Computed values

At the PBEsol + Landauer transport level, Si at the Σ5 (310)[001] symmetric tilt grain boundary in bcc W (interstitial, 3.15 solute atoms per nm²) (remark: the same calculation in r2SCAN missed its lab check on pure metals' clean boundaries; the solute changed the boundary's structure; the functionals differ widely on the added resistance; may not be converged) shows an impurity-induced excess boundary resistance (resistance × area) of -0.070 fΩ m², an areal resistance of 0.954 fΩ m², an electron reflection coefficient R (mean) of 47.6 % and a Landauer conductance per unit area of 0.4990 ×10¹⁵ S/m². At the r2SCAN + Landauer transport level, copper incorporated on the nickel sublattice at the Σ5 (210) symmetric tilt grain boundary about [001] in CsCl-type NiAl (5.45 at/nm² of solute) (remark: this method missed its lab check on pure metals' clean boundaries; may not be converged) shows an impurity-induced excess boundary resistance (resistance × area) of 0.091 fΩ m², an areal resistance of 0.908 fΩ m², an electron reflection coefficient R (mean) of 48.0 % and a Landauer conductance per unit area of 0.5287 ×10¹⁵ S/m².